Calculated properties

formula & system & functional & remark & TS energy vs. isolated neutral passivated site + H$_{2}$(g) [eV] \\
\hline
an N dangling bond (backed by two Si and one Al) near the interface of Si3N4 on the polar faces of Al0.25Ga0.75N & 1.2 Å into the amorphous Si3N4 from interface 1, the metal face, (0001), of Al0.25Ga0.75N against Si3N4, total charge 0, reaction: N-H + H′2 → N-H′ + HH′ & DFT-r2SCAN & one path at one site in one model; an end point may not be fully relaxed; more than one step, with one saddle converged; not checked against measurements & 2.43 \\